compound, system, theory, remark, result
"4H-SiC(11-20), bare", "etch step PF3(g) → F (on 1 Si) + PF2 (on 1 C) (PF3 breaking its P-F bond), simulation cell with a 1.07 nm² cross-section parallel to the surface", HSE06-D3(BJ)//r2SCAN+rVV10, not checked against measurements, adsorption energy of the unreacted molecule (negative = exothermic) -0.90 eV; ΔE_rxn (separated reactants → product) -2.67 eV
α-cristobalite SiO2(101) with 4.9 F atoms per nm², "ligand transfer F* + HCOOH → HCOO* + HF, which hands HCOO to a top Si atom (originally bonded to 3 O and 1 F), simulation cell with a 1.63 nm² cross-section parallel to the surface", HSE06-D3(BJ)//r2SCAN+rVV10, not checked against measurements, "adsorption energy of the unreacted molecule (negative = exothermic) -0.40 eV; energy of reaction between the separated reactants and the separated products 0.51 eV; reaction energy to the adsorbed products, referenced to the separated reactants, excluding desorption 0.10 eV; desorption energy of the volatile product 0.41 eV"
(110) face of GaAs with no preadsorbed species, "etch step *Ga + *AsH2 + HCl(g) → *Ga-Cl + AsH3(g) (HCl turning AsH2 into AsH3; once the site has reacted with 2 HCl), computational cell spanning 1.35 nm² in the surface plane", HSE06-D3(BJ)//r2SCAN+rVV10, not checked against measurements, adsorption energy of the pre-reaction complex (negative if exothermic) -0.55 eV; net energy change from isolated reactants to isolated products 0.93 eV; reaction energy ΔE at the most favourable site found (isolated reactants to isolated products) -0.33 eV; E(adsorbed products) − E(separated reactants) -0.18 eV
α-AlF3(01-12) at its fivefold site, "ligand transfer F* + BCl3 → Cl* + BFCl2, which hands Cl to a top Al atom (originally bonded to 5 F; already with 1 Cl in place of as many F), 1.92 nm² cell", rev-vdW-DF2//r2SCAN+rVV10, not checked against measurements; other bonds change too, adsorption energy of the unreacted molecule (negative = exothermic) -0.57 eV
β-Si3N4(0001) with 6.0 F and 6.0 NH per nm², "etch step (*N)2SiF2 + FNO(g) → (*N)SiF3 + *N(NO) (FNO breaking the Si-N back bond; once the site has reacted with 1 HF; the site also has a dative bond to *NH2), 1.50 nm² cell", RPBE//r2SCAN+rVV10, not checked against measurements, adsorption energy of the pre-reaction complex (negative if exothermic) 0.01 eV; ΔE (separated reactants → product) 1.30 eV
H-terminated Si(001)-(2×1), "reaction Ga(CH3)3(g) + H* → Ga(CH3)2* + CH4(g) (exchange with a surface group; the two bonds swap partners) at a surface Ge atom next to Si, calculated in a cell of 2.36 square nanometers", HSE06-D3(BJ)//r2SCAN+rVV10 with a ωB97M-V cluster correction, not checked against measurements, energy of adsorption of the unreacted species (exothermic taken as negative) -0.48 eV; net energy change from isolated reactants to isolated products -1.14 eV; ΔE_rxn from separated reactants to products still adsorbed on the surface -1.31 eV; E_des of the gas-phase product 0.18 eV
clean Si(111)-2×2 with adatoms, "reaction GeCl4(g) → GeCl3* + Cl* (dissociative adsorption; GeCl3 goes to the Si rest atom and Cl to the Si adatom) at an adatom and the nearest rest atom (bare Si and bare Si), calculated in a cell of 1.54 square nanometers", r2SCAN+rVV10, not checked against measurements, energy of adsorption of the unreacted species (exothermic taken as negative) -0.86 eV; product energy relative to the isolated reactants -3.07 eV
"fluorinated alpha-Al2O3(0001), 10.2 F/nm²", "ligand transfer F* + Al(CH3)3 → CH3* + AlF(CH3)2, which hands CH3 to a top Al atom (originally bonded to 2 O and 2 F; already with 2 CH3 in place of as many F), simulation cell with a 1.37 nm² cross-section parallel to the surface", HSE06-D3(BJ)//r2SCAN+rVV10, not checked against measurements; the starting surface has a lower form, "adsorption energy of the unreacted molecule (negative = exothermic) -1.15 eV; reaction energy to the adsorbed products, referenced to the separated reactants, excluding desorption 0.59 eV"
H-terminated diamond(100)-(2×1) with one H per dimer atom, "etch step (*C)2CH2 + H(g) → (*C)CH3 + *C• (H• breaking the C-C back bond; once the site has reacted with 1 H2), simulation cell with a 1.01 nm² cross-section parallel to the surface", rev-vdW-DF2//r2SCAN+rVV10, not checked against measurements, adsorption energy of the unreacted molecule (negative = exothermic) -0.10 eV; ΔE_rxn (separated reactants → product) -0.04 eV
GaN(10-10) surface without adsorbates, "reaction Ga(CH3)3(g) → Ga(CH3)2* + CH3* (dissociative adsorption; Ga(CH3)2 goes to the N atom and CH3 to the In atom) at two bonded surface atoms (bare In and bare N), cell cross-section 1.32 nm² parallel to the surface", RPBE//r2SCAN+rVV10, not checked against measurements, "precursor-state adsorption energy before reaction (negative = bound) -0.34 eV; reaction energy ΔE, separated reactants → product -1.53 eV"
bare wz-ZnO(10-10) slab, "etch step SOCl2(g) → Cl (on 2 Zn) + SOCl (on 1 O and 1 Zn), with the surface's Zn-O formed, and Zn-O parted (SOCl2 breaking its S-Cl bond), computational cell spanning 1.34 nm² in the surface plane", RPBE//r2SCAN+rVV10, not checked against measurements, adsorption energy of the pre-reaction complex (negative if exothermic) 0.14 eV
Ge(110):H with one H per top Ge, "etch step (*Ge)(*GeH)2GeBr + Br2(g) → (*GeH)2GeBr2 + *GeBr (Br2 breaking the Ge-Ge back bond), simulation cell with a 1.36 nm² cross-section parallel to the surface", ωB97M-V//r2SCAN+rVV10, not checked against measurements, adsorption energy of the unreacted molecule (negative = exothermic) -0.27 eV; ΔE_rxn (separated reactants → product) -1.30 eV
"fluorinated bixbyite In2O3(111), with 3.4 F per nm²", "ligand transfer F* + Al(CH3)3 → CH3* + AlF(CH3)2, which hands CH3 to a top In atom (originally bonded to 3 O and 3 F; already with 1 CH3 in place of as many F), 1.78 nm² cell", ωB97M-V//r2SCAN+rVV10, not checked against measurements; the reagent may bind far more strongly at the surface's O, adsorption energy of the unreacted molecule (negative = exothermic) -1.68 eV
InF3 (01-12), "ligand transfer F* + GaCl3 → Cl* + GaFCl2, which hands Cl to a top In atom (originally bonded to 6 F), simulation cell with a 1.17 nm² cross-section parallel to the surface", RPBE//r2SCAN+rVV10, not checked against measurements, "adsorption energy of the unreacted molecule (negative = exothermic) -0.57 eV; energy of reaction between the separated reactants and the separated products 0.12 eV; reaction energy to the adsorbed products, referenced to the separated reactants, excluding desorption 0.40 eV; desorption energy of the volatile product -0.29 eV"
InAs(110) surface without adsorbates, "reaction H2O(g) → OH* + H* (dissociative adsorption; OH goes to the In atom and H to the As atom) at two bonded surface atoms (bare In and bare As), cell cross-section 1.57 nm² parallel to the surface", RPBE//r2SCAN+rVV10, not checked against measurements, "precursor-state adsorption energy before reaction (negative = bound) -0.40 eV; reaction energy ΔE, separated reactants → product 0.65 eV"
ML MoS2 with 1/16 of its upper-layer S sites vacant, "etch step CH3Cl(g) → CH3 (near the surface, with no covalent bond to it) + Cl (on 3 Mo) (CH3Cl breaking its C-Cl bond), computational cell spanning 1.40 nm² in the surface plane", rev-vdW-DF2//r2SCAN+rVV10, not checked against measurements, "adsorption energy of the pre-reaction complex (negative if exothermic) -0.28 eV; ΔE (separated reactants → product) 0.49 eV; lowest-energy-product ΔE for the same dissociation, from separated reactants, bonding may differ from the equation -0.11 eV"
GaN(000-1) with adsorbed H, "reaction AlCH3(g) + H* → AlH(CH3)* (insertion in a surface bond) at a surface N atom, 3/4 ML H, 1.05 nm² supercell", ωB97M-V//r2SCAN+rVV10, not checked against measurements, "precursor-state adsorption energy before reaction (negative = bound) -1.61 eV; reaction energy ΔE, separated reactants → product -2.77 eV"
"Re(0001) surface, no adsorbates or surface termination groups", "reaction N2H4 → NH2* + NH2* (dissociative adsorption), cell cross-section 1.05 nm² parallel to the surface", rev-vdW-DF2//r2SCAN+rVV10, not checked against measurements, "precursor-state adsorption energy before reaction (negative = bound) -1.54 eV; reaction energy ΔE, separated reactants → product -3.44 eV"
bare monoclinic HfO2(-111), "reaction AlMe2(OiPr) → AlMe(OiPr)* + Me* (dissociative adsorption), 1.31 nm² cell", RPBE//r2SCAN+rVV10, not checked against measurements, energy of adsorption of the unreacted species (exothermic taken as negative) -1.46 eV; product energy relative to the isolated reactants -0.87 eV
"amorphous Si2N2O with NH2, OH and NH surface densities of 1.7, 3.4 and 3.4 nm⁻², respectively", "etch step (*NH)2(*O)SiF + HF(g) → (*NH)(*O)SiF2 + *NH2 (HF breaking the Si-N back bond), on the Si atom starting with Si–F (1.59 Å), Si–O (1.64 Å) and Si–N (1.69, 1.71 Å) bonds, rupture of the 1.71 Å bond, 1.18 nm² per cell", r2SCAN+rVV10, "not checked against measurements; one patch of a glass that a learned potential made; one site of one small amorphous model; the surface is metastable, as it has a lower form", adsorption energy of the pre-reaction complex (negative if exothermic) -0.99 eV
InN(0001) with adsorbed H, "reaction H2O(g) + H* → OH* + H2(g) (exchange with a surface group; the molecule's H atom bonds to the surface group's H atom, and the rest of the molecule stays on the surface) at a surface In atom, 3/4 ML H, 1.30 nm² supercell", HSE06-D3(BJ)//r2SCAN+rVV10, not checked against measurements, "precursor-state adsorption energy before reaction (negative = bound) -1.11 eV; E(separated products) − E(separated reactants) -0.42 eV; reaction energy to the adsorbed product state, referenced to the separated reactants, before desorption -0.53 eV; desorption energy of the gas-phase product 0.11 eV"
"monoclinic ZrO2(-111) with a hydroxylated surface: terminal OH 2.3 nm⁻², bridging OH 2.3 nm⁻², H2O 2.3 nm⁻²", "reaction O-H* + SiH3(NiPr2) → O-SiH3* + HNiPr2 (first ligand exchange), cell cross-section 1.33 nm² parallel to the surface", ωB97M-V//r2SCAN+rVV10, not checked against measurements; other bonds change too, "precursor-state adsorption energy before reaction (negative = bound) -1.02 eV; E(separated products) − E(separated reactants) -0.35 eV; reaction energy to the adsorbed product state, referenced to the separated reactants, before desorption -1.35 eV; desorption energy of the gas-phase product 0.99 eV"
hydroxylated h-La2O3(0001) with 10.0 OH/nm², "reaction O-H* + Si2Cl6 → O-Si(SiCl3)Cl2* + HCl (first ligand exchange; SiCl3 = trichlorosilyl), cell cross-section 1.20 nm² parallel to the surface", rev-vdW-DF2//r2SCAN+rVV10, not checked against measurements, "precursor-state adsorption energy before reaction (negative = bound) -2.37 eV; E(separated products) − E(separated reactants) -1.29 eV; reaction energy ΔE, separated reactants → separated products, at the most favorable site found -1.90 eV"